transition-state theory on r2SCAN+rVV10 (no better than guessing on published processes) gives the initial uptake of tricarbonyl(trimethylenemethane)ruthenium after the inhibitor aniline (100 Pa; a full layer wherever it stays) on clean (001) surface of C54-phase TiSi2 compared with an amorphous SiO2 surface bearing 4.1 OH/nm² (precursor partial pressure 10 Pa) (remark: this method missed its lab check on sticking probabilities; first steps on ideal surfaces, not a film's selectivity; one patch of a glass that a learned potential made; the reference surface relaxed to a lower form; the slab has a lower form; this approach missed its lab check on selectivity; uptake on TiSi2(001) is rough) a log10(rate on TiSi2(001) / rate on SiO2) at 150 °C of -40.6.